First-principles data

HfSSe [#10], (100) biaxial strain, ε = +2.25% / HSE06 hybrid DFT / computed band gap 1.3 eV
ordered Hf$_{0.25}$Ti$_{0.75}$O$_2$ [#12] / SCAN / computed band gap 2.2 eV
SbTe$_4$ [#124], (001) biaxial strain, ε = -2.25% / r2SCAN meta-GGA / computed band gap 0.0 eV
SbNbC$_2$ [#186] / r2SCAN meta-GGA / computed band gap 0.0 eV
SbBN$_2$ [#160] / HSEsol+SOC / computed band gap 0.0 eV
Cs$_2$KInI$_6$ [#225], (001) biaxial strain, ε = +2.4% / GLLB-SC / computed band gap 2.7 eV
cubic GeTe [Fm-3m] / rev-vdW-DF2 / computed band gap 0.4 eV [measured: GeTe (amorphous): optical gap = 0.7 eV (amorphous)]
Sc3Al2N5 [C2/m] / r2SCAN meta-GGA / computed band gap 0.9 eV